{"compound": "Ca2Pt7ZnP3", "space_group": "I-4m2", "system": "neutral platinum vacancy (site 1 of 4), 26-atom cell", "method": "HSE", "DOS within ~0.4 eV of E_F [states/eV per atom]": 0.261}
{"compound": "rock-salt niobium carbide", "space_group": "Fm-3m", "method": "TM", "DOS within ~0.4 eV of E_F [states/eV per atom]": 0.368}
{"compound": "cubic Laves phase uranium dialuminide", "method": "DFT-LDA", "DOS within ~0.4 eV of E_F [states/eV per atom]": 1.897, "DOS spin polarization near E_F [%]": 35.66, "highest spin magnetic moment among all atomic sites [μB]": 1.734}
{"compound": "Ta3RuSe8", "space_group": "Cm", "system": "selenium-site antimony (site 3 of 4), 1 in 16", "method": "DFT-LDA", "remark": "doubtful: the cells may differ in a second way, such as a distortion that only some of them made, so their differences needn't come from the stated change", "DOS within ~0.4 eV of E_F [states/eV per atom]": 0.462}
{"compound": "Pt3In", "space_group": "P6_3/mmc", "system": "neutral platinum vacancy, 24-atom cell", "method": "GGA-PBEsol", "DOS within ~0.4 eV of E_F [states/eV per atom]": 0.685}
{"compound": "TiSnTaSe6", "space_group": "P3m1", "system": "tin-site aluminum, 1 in 4", "method": "rVV10", "DOS within ~0.4 eV of E_F [states/eV per atom]": 0.435}
{"compound": "CaAuAl2", "space_group": "Cmcm", "system": "Pb substituting for Al, 1 in 16", "method": "HSE12", "DOS within ~0.4 eV of E_F [states/eV per atom]": 0.231}
{"compound": "Hf5Fe2Au", "space_group": "I4/mcm", "system": "neutral gold vacancy, 32-atom cell", "method": "r2SCAN-L", "DOS within ~0.4 eV of E_F [states/eV per atom]": 0.883}
{"compound": "SnSi3C", "space_group": "Cm", "system": "neutral silicon vacancy (site 4 of 6), 30-atom cell", "method": "HSEsol", "remark": "doubtful: the cells may differ in a second way, such as a distortion that only some of them made, so their differences needn't come from the stated change", "DOS within ~0.4 eV of E_F [states/eV per atom]": 0.099}
{"compound": "GeCr2VS6", "space_group": "R3", "method": "BEEF-vdW", "DOS within ~0.4 eV of E_F [states/eV per atom]": 0.369, "DOS spin polarization near E_F [%]": 56.10, "highest spin magnetic moment among all atomic sites [μB]": 2.782}
{"compound": "CrHfAs2", "space_group": "P-3m1", "system": "hafnium-site vanadium, 1 in 8", "method": "r²SCAN", "DOS within ~0.4 eV of E_F [states/eV per atom]": 0.428, "DOS spin polarization near E_F [%]": 0.42, "total magnetic moment per cell [μB]": 1.68, "highest spin magnetic moment among all atomic sites [μB]": 3.129}
{"compound": "Sr2Ag3Zn4Sn", "space_group": "P-4m2", "system": "neutral silver vacancy (4-fold site), 30-atom cell", "method": "BEEF-vdW", "DOS within ~0.4 eV of E_F [states/eV per atom]": 0.451}